* ordered Mg₀.₂Hg₀.₈Te (Cm), point defect Sb_Te (site 5 of 5), 1/15 substitution: HSE06 calculated largest eigenvalue gap in the neighborhood of the Fermi level 0.444 eV, calculated ε(lowest unoccupied) − ε(highest occupied) 0.000 eV
* BaCrO₄(100) (I4₁/amd), 7.8 Å thick film: HSE06 ionization potential (IP) 7.9 eV
* YAg (R3̄m): LDA DOS within ~0.4 eV of EF 0.828 states/eV per atom
* PdAg₄Zn₅(110) (P4/mmm), 8.8 Å thick film: HSE06 calculated energy gap 0.0 eV